compound, space group, system, functional, result
NaWO3, Pm-3m, -, "PBEsol, from the Fermi surface", average Drude plasma frequency 5.41 eV
BaCuScS3, Cmcm, temperature: 300, "self-consistent phonons (a learned potential corrected by r²SCAN, on DFT's structure as the potential relaxed it when warm)", "lowest static phonon frequency in the supercell at 300 K (SCPH, r2SCAN-corrected potential) 40 cm⁻¹; static frequency of the softest cell-doubling mode at 300 K (SCPH, r2SCAN-corrected potential) 40 cm⁻¹; static frequency of the lowest Γ-point optical phonon at 300 K from SCPH with an r2SCAN-corrected potential 63 cm⁻¹; degree of anharmonicity at 300 K (SCPH, machine-learned potential corrected to r2SCAN) 0.26; volume at 300 K from SCPH with an r2SCAN-corrected machine-learned potential 21.70 Å³/atom; vibrational free energy F_vib at T = 300 K (SCPH, r²SCAN-corrected ML potential) -15.4 meV per atom"